Simulation summary

In experiments on PoO2 (Fm-3m), the formation enthalpy is -60 kcal/mol (298 K). PoO2 (Fm-3m) was studied in r2SCAN+rVV10, where its E_f equals -1.10 eV/atom.

Th2UPt7 (I4/mmm) was studied in DFT (r2SCAN), where its E_f equals -1.14 eV/atom.

Within r2SCAN+rVV10, BaY2Te4 (Pnma, orthorhombic) is found to have an E_f of -1.85 eV/atom.

Measurements on TeO2 (Pbca) find a formation enthalpy of -77.1 kcal/mol, or -1.11 eV/atom (tellurite). tellurite (tellurium dioxide) was studied in r2SCAN+D4, where its E_f equals -1.10 eV/atom.

Ho2RuPt (P4/mmm, tetragonal) was studied in DFT (r2SCAN), where its E_f equals -0.94 eV/atom.

Within DFT (r2SCAN), CuZn4 (P3m1, trigonal) is found to have an E_f of -0.02 eV/atom.

BaTa2O6 (P4/mmm) was studied in r2SCAN+rVV10, where its E_f equals -3.27 eV/atom.

Within DFT (r2SCAN), MgPdZn2 (I4/mmm, tetragonal) is found to have an E_f of -0.44 eV/atom.